* Al₄Ni₁₅Ge (P4/mmm), shear strain of +1.5% between the [110] and [001] directions: CHGNet 0.3.0 (machine-learned potential) E_strained − E_unstrained 0.463 meV per atom, shear stress 0.906 GPa
* LiOs2CuO6 (R32): MACE-MPA-0 (machine-learned potential) lowest Γ-point phonon frequency excluding acoustic modes (imaginary reported as negative) -198.3 cm^-1
* In₄P₃Sb (R3m): GGA-PBEsol ΔEf -0.1 eV/atom
* In₂ScLaO₆ (R32): GGA-PBEsol lowest Γ-point phonon frequency excluding acoustic modes (imaginary reported as negative) -233.8 cm^-1
* Al₂InP₃ (P3m1), +2% strain along [1-100], no Poisson relaxation: DFT-LDA calculated band gap 1.1 eV
* NbHfO₄ (C2/m): r²SCAN average electron effective mass 1.46 m_0
* Al₂GaInN₄ (P3m1): PET-MAD-S 1.6 (machine-learned potential) cell volume per atom 12 Å3/atom
* Ti₂BiKO₆ (P4/mmm): GGA-PBE (remark: without LO-TO splitting) highest optical phonon frequency at Γ 712 cm^-1